Computed values

Formula  Symmetry  Case  Method  Remark  Result
Si$_{3}$H$_{8}$ surface species on the silicon termination of C54-TiSi$_{2}$(111) with CH$_{3}$CH(CH$_{3}$)O preadsorbed at an areal density of 4.4 nm⁻²  -  1.36 nm² cell  r2SCAN+rVV10//rev-vdW-DF2  the same calculation in rev-vdW-DF2 missed its lab check on clean surfaces; the surface itself rearranges; the layer rearranges into a lower form than its reference; an adsorbed state may be short-lived; it may split as it lands; the search may have missed a lower arrangement of the layer; it binds differently on the clean surface  adsorption energy penalty vs. the clean surface (positive = weaker binding) 0.51 eV
gas-phase formation of TaH(CH$_{3}$O)$_{4}$ and CH$_{3}$OSiH$_{2}$SiH$_{3}$ from Ta(CH$_{3}$O)$_{5}$ and Si$_{2}$H$_{6}$ via ligand exchange  -  -  ωB97X-D3(BJ)  -  d(Ta-O) for the reacting bond of reactant 1 1.92 Å; MBO(Ta–O) for the reacting bond in the first reactant 1.05; Ta partial charge in the first reactant (Hirshfeld scheme) 0.87 e; r(Si-H) for the reacting bond of reactant 2 1.49 Å; Mayer bond order of the reacting Si-H bond in the second reactant 0.95; second reactant's Hirshfeld charge on the reaction-site silicon atom 0.2 e
the gas-phase protolysis TaBr5 + (CH3)2NNH2 → Ta(CH3N(CH3)NH)Br4 + HBr  -  -  transition-state theory with Eckart tunneling on r2SCAN-D4//ωB97X-D3(BJ)  the same calculation in ωB97M-V missed its lab check on rates; overstated, as the saddle lies below the reactants  log₁₀ of the second-order rate constant (cm³ molecule⁻¹ s⁻¹) in the infinite-pressure limit at 100 °C -15.0; log₁₀ of the second-order rate constant (cm³ molecule⁻¹ s⁻¹) in the infinite-pressure limit at 200 °C -15.1; log₁₀ of the second-order rate constant (cm³ molecule⁻¹ s⁻¹) in the infinite-pressure limit at 300 °C -15.1; log₁₀ of the second-order rate constant (cm³ molecule⁻¹ s⁻¹) in the infinite-pressure limit at 400 °C -15.1
the gas-phase ligand exchange Hf(N(CH3)2)4 + Zn(C2H5)2 → Hf(N(CH3)2)3(C2H5) + Zn(N(CH3)2)(C2H5)  -  -  collision-limit rate theory on PW6B95-D3(BJ)//ωB97X-D3(BJ)  not checked against measurements; no saddle was found, and the real rate may be far lower  upper-bound log₁₀[k$_{∞}$(100 °C)/(cm³ molec⁻¹ s⁻¹)] -18.7; upper-bound log₁₀[k$_{∞}$(200 °C)/(cm³ molec⁻¹ s⁻¹)] -16.5; upper-bound log₁₀[k$_{∞}$(300 °C)/(cm³ molec⁻¹ s⁻¹)] -15.1; upper-bound log₁₀[k$_{∞}$(400 °C)/(cm³ molec⁻¹ s⁻¹)] -14.1
P-4m2 GaAlAs$_{2}$ with 3.4×10²⁰ Mg atoms/cm³ occupying 3.12% of the Al positions  -  ordered alloy, periodic array of neutral dopants, at the undoped r2SCAN lattice, no spin-orbit coupling  r2SCAN  not checked against measurements  hole Fermi energy measured down from the top of the valence band 0.115 eV; E$_{CBM}$ − E$_{F}$ 1.533 eV
polar o-HfO$_{2}$ with 6.25% of the cations replaced by La and 1.56% of the O sites left vacant as compensation  -  (111) film at -1% biaxial strain, one quasi-random Hf30La2O63 cell, uniform polarization reversal with the polar and spacer layers swapping roles  r2SCAN+rVV10  not checked against measurements  ferroelectric switching energy barrier 70.9 meV per formula unit; energy of the switched state referenced to the as-built state, dopants staying on the same sites 32.1 meV per formula unit; half the switched polarization along c 50.5 μC/cm2; P$_{s}$ (⊥ film plane) 29.7 μC/cm2
tetragonal polymorph of Hf$_{0.5}$Zr$_{0.5}$O$_{2}$ (P42/nmc) with 6.25% of its cation sites taken by Mg and 6.25% by W  -  stress-free, one quasi-random Hf14Zr14Mg2W2O64 cell  r2SCAN+rVV10  this method missed its lab check; the tetragonal cell is distorted, and is tetragonal only on average  energy difference from the polar Pca2_1 phase, E − E(Pca2_1) 25.5 meV per formula unit
AlAs$_{8}$Ga$_{7}$  F-43m, no. 216  Zr dopant on an Al site (Zr$_\text{Al}$), an ordered alloy  r2SCAN with HSE06 band edges  a further charge may be stable; this method missed its lab check  upper limit of the stable charge-state range 1 e; lowest stable charge state 0.00 e
elementary step HCOOH* → CHOH* + O* on I-covered Mo(321) with 5.4 preadsorbed I atoms per nm²  -  1.11 nm² cell  rev-vdW-DF2  not checked against measurements; the layer rearranges into a higher form than its reference, and a lower one may exist  ΔE$_{rxn}$ (species adsorbed separately) -0.96 eV
the asymmetric 48.9° grain boundary (1 -4 0)/(-10 -2 7) (Σ51) in fluorite PtAl2  -  -  PBEsol  not checked against measurements  GB energy 0.87 J m⁻²
AsGa  F-43m, no. 216  Zn_i at the As core of the vacancy-type Frank partial, Burgers vector 1/3⟨111⟩, line along ⟨110⟩, fault plane (111), lowest core structure found, one defect per 16.0 Å of line  r2SCAN  not checked against measurements  ε(+2/0) − E$_{VBM}$,bulk at the core 0.30 eV; ε(0/-2) − E$_{VBM}$,bulk at the core 0.73 eV; charge transition level ε(+2/0) in the bulk, relative to the VBM 0.55 eV
TDMAT adsorbed on the bare Pd(111) surface  -  coverage 0.95 per nm², intact  rev-vdW-DF2  the same calculation in r2SCAN+rVV10 missed its lab check  binding energy to the surface (negative if bound) -2.55 eV